First-principles data

* otherwise Cl-covered Si(001)-2×1, reaction H2Se(g) → SeH* + H* (dissociative adsorption) at the two atoms of one dimer (bare Si and bare Si), 2.36 nm² cell: transition-state theory on RPBE//r²SCAN+rVV10 (remark: r2SCAN+rVV10 missed its lab check on barriers) log k (base 10, s⁻¹) referenced to the adsorbed state, T = 400 °C 12.1, log k (base 10, s⁻¹) referenced to the adsorbed state, T = 600 °C 12.2, log k (base 10, s⁻¹) referenced to the adsorbed state, T = 800 °C 12.3, log k (base 10, s⁻¹) referenced to the adsorbed state, T = 1000 °C 12.3